Simulation summary

aqueous conversion of [Ti(C6H6NO6)(OH)(H2O)] (distorted octahedral, singlet, ligand bound by 1 amine N and 3 carboxyl O) to [Ti(C6H6NO6)(OH)(H2O)2] (pentagonal bipyramidal, singlet, ligand bound by 1 amine N and 3 carboxyl O), balanced by liquid water; ligand, in any protonation state: nitrilotriacetate | r2SCAN-D4/SMD//B3LYP-D4 with no outer waters (remark: not checked against measurements) | standard Gibbs free energy change at 25 °C: 14.0 kJ/mol